Computed values

## aluminum substituted for hafnium and complexed with one oxygen vacancy at the head-to-tail 90° (011) domain boundary in orthorhombic HfO2 (space group Pca21), a twin that exchanges b and c, by the operation (a,c,b), charge +1, defect at (0.5, 0, 0.5) and (0.25, -0.25, 0.75) of the non-polar parent's cell, 3-fold O site, one defect per 74 Å² of wall, wall moving with oxygen staying in its cation tetrahedron
r2SCAN on r2SCAN+rVV10 geometries results
remark: not checked against measurements; the periodic cell distorts the wall's potential step; the wall slides freely from some places; only estimated from the clean wall's barrier; uncorrected for its images' field, which can attract the wall
highest overall climb for the wall to pass the defect (easier direction): 0.500 eV
highest overall climb for the wall to pass the defect (harder direction): 1.430 eV

## alpha-germanium, V_{Ge}-As_{Ge} associate, at the measured lattice, charge 0, spin 1/2, about Cs symmetry, nucleus: Ge with 4 Ge at 2.44 to 2.49 Å, 5.85 Å from the atom with the most spin, mean of 2 alike
DD-PBE0 on HSE06 geometries results
remark: probably depends on the cell's size; sensitive to the k-mesh; rough, as it's sensitive to the k-mesh; the isotropic part lacks core polarization
isotropic ⁷³Ge hyperfine coupling a: -7.64 MHz
axial ⁷³Ge hyperfine coupling b (A∥ = a + 2b): -2.05 MHz

## amorphous HfO2 with 6.7 OH per nm², then modified (OH replaced by F: 6.7 per nm²), recoil ejection of HfF from the surface, kick along the outward normal to the group HfF as a whole with ligands that it shared with its neighbours, which has 4 Hf-O, 2 Hf-F and 1 F-Hf bonds to the surface and whose Hf lies 3.49 Å below the highest atom, 1.19 nm² cell at 0 K, one trajectory after a recoil of 25.7 eV
r2SCAN molecular dynamics results
remark: a learned potential made the glass
gain in potential energy (at 98.5 fs): 10.09 eV
gain in potential energy (at 118.93 fs): 11.77 eV
gain in potential energy (at 139.96 fs): 12.24 eV
gain in potential energy (at 161.51 fs): 13.35 eV
gain in potential energy (at 185.34 fs): 15.00 eV
gain in potential energy (at 208.08 fs): 16.31 eV

## dissociation of adsorbed SiH3OCH(CH3)2 into adsorbed SiH2OCH(CH3)2 and H on the Si/Ti-terminated Ti5Si3(0001) surface
optB88-vdW//rev-vdW-DF2 results
remark: the same calculation in rev-vdW-DF2 missed its lab check; the saddle has no imaginary mode on a rigid slab; the program warned about an electronic state; the barrier may be too low, as DFT didn't follow the whole path; it probably has a faster way to split; the saddle is mainly another motion than the bond's breaking
energy of the transition state relative to the gas-phase reactant: -2.56 eV

## short-circuited TiN(111)/Hf0.5Zr0.5O2(001)/TiN(111) capacitor with a polar Pca2_1 film and Ti-terminated electrodes, 8 cation planes thick, ordered alloy, rock-salt TiN strained to fit the film, abrupt single-domain model, polarization counted from cubic fluorite, with La in place of all the outermost cations and 1/2 O removed for each outermost cation at its top interface, polarized toward the top interface
r2SCAN+rVV10 results
remark: the same calculation in HSE06 missed its lab check; sensitive to spin
electron barrier (interface that the polarization points away from): 0.91 eV
electron barrier (interface that the polarization points toward): 0.97 eV
hole barrier (interface that the polarization points away from): 3.70 eV
hole barrier (interface that the polarization points toward): 3.63 eV

## β-Si3N4(0001) slab capped with 6.0 NH2/nm² and 6.0 NH/nm², etch step (*N)2(*NH)SiCl + HCl(g) → (*N)(*NH)SiCl2 + *NH (HCl breaking the Si-N back bond (to *N)), supercell cross-section 1.50 nm²
HSE06-D3(BJ)//r2SCAN+rVV10 results
remark: r2SCAN+rVV10 missed its lab check on barriers; a higher saddle may lie on the way; a proton is already shared or passed in the adsorbed state; the saddle covers only part of the step
activation barrier (from the adsorbed state): 3.16 eV

## amorphous GaZnO_x (Ga/Zn = 5/1), Ga atom (with a share of the trapped electrons; neighbours O at 1.88, 1.91 and 1.94 Å; nearest metal Ga at 2.76 Å; 1.49 Å from the defect) at an O vacancy with one H 2.4 Å away (charge -1; as H on metal; the missing O was bonded to 3 Ga; the metals nearest to the vacant site are Ga at 1.5 Å, Ga at 1.7 Å, Ga at 2.1 Å, Ga at 3.1 Å and Zn at 3.4 Å)
DFT-r2SCAN results
remark: a learned potential made the glass; metals trap two of the electrons
gain of s electrons in the atom's sphere (relative to the same atom without the defect): 0.10

## zinc-blende InP (F-43m), Cd on In's site next to a vacancy of P, charge 0, atom: P with 1 Cd at 2.49 Å and 3 In at 2.54 to 2.55 Å, 2.5 Å from the defect
HSE06 ΔSCF on r2SCAN geometries results
remark: such values missed their lab check, which had only other elements; one k-point can split like atoms by about 0.3 eV
core-level P 2p binding-energy shift (relative to the perfect crystal): -0.24 eV

## reaction Ni(dmap)2* → Ni(dmap)* + dmap* on Ni/Si-terminated NiSi(111) precovered with 7.8 Ni per nm², 1.54 nm² cell, dmap: 1-dimethylamino-2-propoxide
harmonic transition-state theory on r2SCAN+rVV10//rev-vdW-DF2 results
remark: the same calculation in rev-vdW-DF2 missed its lab check on clean surfaces' barriers; the barrier may be too high, as the path starts above the reactants' lowest state; DFT didn't follow the whole path; may be too fast, as any rise to the separated fragments isn't counted
log10 of the forward rate constant in s⁻¹ (200 °C): 10.1
log10 of the forward rate constant in s⁻¹ (300 °C): 10.6
log10 of the forward rate constant in s⁻¹ (400 °C): 10.9
log10 of the reaction probability per collision from the gas (300 °C): 0.0

## In-Ga-Zn oxide (amorphous, 3:1:2 metal atomic ratio), O atom (bonded to 2 In and 2 Zn; 3.37 Å from the defect) at interstitial H (charge -1; as a hydroxyl; nearest metals In at 2.5 Å, In at 2.6 Å, Zn at 2.6 Å, Zn at 2.7 Å and Zn at 2.7 Å)
DFT-r2SCAN results
remark: not checked against measurements; a learned potential made the glass; metals trap two of the electrons, and in HSE06 such forms are almost never as stable as charge +1; includes a lasting rearrangement of the glass; without the cell's charged background, about 0.2 eV higher per unit of positive charge; with the core hole its sign may differ
initial-state O 1s binding-energy shift (relative to its element's mean in the defect-free film): -0.03 eV
initial-state O 1s binding-energy shift (relative to the same atom without the defect): 0.27 eV

## C (carbon) (Fd-3m), H_{i}-S_{C} associate, charge 0, spin 1/2, about Cs symmetry, nucleus: C with 4 C at 1.54 to 1.57 Å, 2.8 Å from the atom with the most spin
DFT-HSE06 results
principal ¹³C hyperfine value (smallest in size): 17.3 MHz
principal ¹³C hyperfine value (middle in size): 18.3 MHz
principal ¹³C hyperfine value (largest in size): 19.5 MHz
core-polarization part of the isotropic ¹³C hyperfine coupling: 0.98 MHz

## (010)-oriented β-Ga2O3 with a hydroxylated surface (terminal OH: 5.8 × 10¹⁴ cm⁻², bridging OH: 5.8 × 10¹⁴ cm⁻²), C atom (in C2H6Al; bonded to 3 H and Al; C-Al 2.00 Å) of the adsorbed product of the step O-H* + AlMe3 → O-AlMe2* + CH4, θ = 0.73 nm⁻²
r2SCAN ΔSCF on r2SCAN+rVV10 geometries results
remark: not checked against measurements; the product may have lower forms
core-level C 1s binding-energy shift (relative to C bonded to 3 H and Al in gaseous AlMe3): -1.82 eV
initial-state part of the C 1s shift (relative to C bonded to 3 H and Al in gaseous AlMe3): -0.87 eV
final-state (screening) part of the C 1s shift (relative to C bonded to 3 H and Al in gaseous AlMe3): -0.95 eV

## alpha-quartz silica (P3_221), Re_{Si}, charge +2, spin 1/2, about C2 symmetry, nucleus: O with 1 Si at 1.73 Å and 1 Re at 1.77 Å, 1.77 Å from the atom with the most spin, mean of 2 alike
DFT-HSE06 results
net p spin on the atom (in its PAW sphere): 0.069 electrons

## thermal ALD of Ir on Ir(111) from IrF6, then Zn(C2H5)2, doses: 10 Pa for 2 s then 100 Pa for 10 s, with 5 s purges
a mean-field microkinetic model on optB88-vdW//rev-vdW-DF2 (worse than guessing on published processes) results
remark: this model missed its lab check; no growth of Ir, with solid C favoured; that may be false, as this functional puts deposition too far uphill; the outcome rests on a by-product's vapour pressure, which is very unsure
net Ir growth per cycle (300 °C): 0.00 atoms/nm²

## amorphous InGaO_x (In/Ga = 3/1), O atom (bonded to 3 In; 3.57 Å from the defect) at interstitial H (charge -1; as H on metal; nearest metals In at 1.8 Å, In at 2.3 Å, Ga at 2.4 Å, Ga at 2.6 Å and Ga at 2.9 Å)
LAK on r2SCAN geometries results
remark: such values missed their lab check; a learned potential made the glass; it may ionize in a larger cell; usually not the lowest form at this charge
quadrupole coupling C_Q of ¹⁷O: 4.55 MHz

## aqueous oxidation of the Si-P bond of Si(OH)3-PH2 (a cluster model of phosphorus-doped silicon) by H2O2, reactants plus 3 explicit H2O, etchant conc. 1 M, multistep oxidative route
ωB97M-V/C-PCM//B3LYP-D4 results
remark: this method missed its lab check; the change with temperature is unreliable; a lower path may exist
log10 of the Eyring rate per bond in s⁻¹ (80 °C, 1 mol/L of etchant): -6.0